Computed values

With HSE, we obtain for Rb4H4Te2O10·10H2O (space group P-1, no. 2) a theoretical electronic band gap of 5.2 eV.

With r²SCAN, we obtain for Co2GeNi (space group P4/mmm, no. 123) a real relative permittivity (n² − k²) at 633 nm of -2.6 and a dielectric loss factor ε″ at 633 nm wavelength of 36.

With r²SCAN, we obtain for PdAsO4 (space group C2/c) a T_MF of 25 K, an asymptotic Curie temperature of 4.4 K, a width of the magnon spectrum of 21 meV, a maximum magnon propagation speed of 6.0 km/s and a slowest spin-wave velocity v_sw of 0.57 km/s.

With r2SCAN+rVV10, we obtain for Ba6PdRh (space group C2/m, no. 12) a C44 of 6.1 GPa, a C55 of 11.4 GPa, a C66 of 6.8 GPa, a C15 of -1.9 GPa, a C25 of 0.0 GPa and a C35 of -0.6 GPa.

Calculations on YCu12 (space group I4/mmm) with r²SCAN yield a bulk modulus B of 139 GPa.

Calculations on Na2TlGaSe4 (space group I-42m) with r2SCAN+rVV10 yield a n(Se 4p) per atom summed over filled states of 4.7 and a centroid of the occupied Se 4p PDOS (E_VBM = 0) of -1.80 eV.

Calculations on Al3Ni5 (space group Cmmm, no. 65) with r²SCAN yield a mean Bader charge on nickel atoms of -1.17 e and a mean Bader charge on aluminum atoms of 1.96 e.

With r2SCAN+rVV10, we obtain for Cl12InSbTl4 (space group P4/mmm, no. 123) an enthalpy of formation of -1.2 eV per atom.

With r²SCAN, we obtain for Ruddlesden–Popper Gd2Na2O10Ti3 a site-averaged Gd spin moment (incl. induced contributions) of 7 μ_B.

With r²SCAN, we obtain for La2NiPdSi4 (space group Amm2) an atomic volume of 19 Å3/atom.

Calculations on Mg2(BO3)F (space group R-3c) with r²SCAN yield a n(B 2p) per atom summed over filled states of 1.0, a centroid of the occupied B 2p PDOS (E_VBM = 0) of -3.64 eV, a n(O 2p) per atom summed over filled states of 5.2, a centroid of the occupied O 2p PDOS (E_VBM = 0) of -2.13 eV, a n(F 2p) per atom summed over filled states of 5.9 and a centroid of the occupied F 2p PDOS (E_VBM = 0) of -3.00 eV.

With r²SCAN, we obtain for As3SZr5 (space group P6_3/mcm, no. 193) a width of the hyperbolic frequency range of 0.00 eV and an average interband ε₂ between 800 and 2500 nm of 39.